First-principles data

| Crystal | Symmetry | Case | Functional | Remark | Result |
|---|---|---|---|---|---|
| Cd(OH)2 | P-3m1 | - | r2SCAN+rVV10 | - | exfoliation energy 36.7 meV/Å²; exfoliation energy 78 meV/atom; layer ionisation energy 4.65 eV; layer electron affinity 1.78 eV; layer thickness between outermost nuclei 4.12 Å |
| orthorhombic Cs2 Te3 | #36 | point defect I_{Te}, on the 8b lattice site at 0.25, 0.33, 0.85 | r2SCAN+rVV10 with HSE06 band edges | further charges may be stable | zero phonon line (hole capture at charge 0) 0.68 eV; relaxation energy (hole capture at charge 0) 0.19 eV; mean phonon energy (hole capture at charge 0) 8 meV; lower bound on the Huang Rhys factor (hole capture at charge 0) 22.4; classical barrier to nonradiative capture (hole capture at charge 0) 0.33 eV; emission peak if radiative (hole capture at charge 0) 0.49 eV |
| orthorhombic S4 Sn1 Sr2 | #40 | point defect Sn_{S}, 8c site at fractional coordinates (0.05, 0.27, 0.16), growth optimized for forming this defect | r2SCAN+rVV10 with HSE06 band edges | - | formation energy with Fermi level at valence band top (charge +4) -1.57 eV; formation energy with Fermi level at valence band top (charge +3) -1.79 eV; formation energy with Fermi level at valence band top (charge +2) -1.22 eV; formation energy with Fermi level at valence band top (charge +1) 1.07 eV; formation energy with Fermi level at valence band top (charge 0) 3.09 eV; formation energy with Fermi level at valence band top (charge -1) 5.59 eV |
| (010)-oriented monoclinic Lu1 O4 W1 surface | #13 | 2 O termination above Lu | r2SCAN+U | - | surface energy 0.97 J/m² |
| ilmenite-type MgSiO3 | - | point defect Al_{Si} | r2SCAN with HSE06 band edges | further charges may be stable | emission width at 300 K (electron capture at charge 0) 0.84 eV |
| (101)-oriented orthorhombic Cs2 Mo1 S4 surface | #62 | 2 S termination above Cs | r2SCAN+rVV10 | - | outer atoms move out from slab middle (S) -0.06 Å |
| CaIn2F8 | C2/m | interstitial In | r2SCAN with HSE06 band edges | further charges may be stable | emission width at 300 K (hole capture at charge +1) 0.76 eV |
| orthorhombic Ag1 Na3 O2 | #72 | point defect Na_{i}, under the most favorable growth conditions for the defect | r2SCAN with HSE06 band edges | - | formation energy with Fermi level in mid gap 2.00 eV |
| Pt0.048Hf0.952Se2 | #164 | substitutionally disordered alloy | r2SCAN+rVV10 | - | volume 25.1 Å³ per atom |
| Ba3CdTa2O9 | P-3m1 | Ta vacancy | r2SCAN with HSE06 band edges | - | unpaired electrons (charge +1) 0.00; unpaired electrons (charge 0) 1; unpaired electrons (charge -1) 0.00; unpaired electrons (charge -5) 0.00 |
| (21-34)-oriented rhombohedral Bi3 Lu1 O6 surface | #148 | O termination above O and Bi2O, from the bulk band edges | DFT-HSE06 | - | ionization potential 5.15 eV |
| (11-20)-oriented hexagonal Rb2 Se2 surface | #189 | 2 Rb termination above Rb and 6 Se, from the bulk band edges | DFT-HSE06 | - | ionization potential 3.37 eV |